At the rev-vdW-DF2 level, *CF₂C(O)O → *CFC(O)O + *F over Ru(0001) (remark: not checked against measurements) shows a ΔrE for separately adsorbed species of -0.20 eV.
According to RPBE//rev-vdW-DF2, decomposition of adsorbed CHCCHCHCO to adsorbed CCHCHCO and adsorbed CH on the Mo(110) surface (remark: not checked against measurements) has a ΔrE for separately adsorbed species of -0.21 eV.